Computed values

crystal, symmetry, case, theory, remark, ω_max(Γ) [cm^-1]
MgCd2S2Te, #156, at 3 GPa, PET-OMAD-S (machine-learned potential), without LO-TO splitting, 322
SrZnO2, #62, at 12 GPa, DFT (r2SCAN), without LO-TO splitting, 631
B3N2P, #119, -, GAM, without LO-TO splitting, 1043
Li4RaSb2, #166, -, HSEsol, without LO-TO splitting, 369